| formula | space group | method | result | experimental value |
|---|---|---|---|---|
| Sm2O3 | P-3m1 | GGA-PBE | density 7.73 g/cm³; energy above the convex hull of competing phases 40 meV atom⁻¹ | Sm2O3 (B, monoclinic, C2/m): density 7.74 g/cm³ |
| HgIBr | Cmc21 | r²SCAN | V/N 39.2 Å³/atom | - |